A hydrogen interstitial neighboring an iron interstitial in diamond cubic Si (charge +1, spin 1, about Cs symmetry, nucleus: Si with 4 Si at 2.36 to 2.37 Å, 3.04 Å from the atom with the most spin) was studied in DD-PBE0 on HSE06 geometries (remark: the isotropic part lacks core polarization), where its Si-29 contact hyperfine constant equals -10.5 MHz and its b(²⁹Si) (A∥ = a + 2b) equals -1.23 MHz.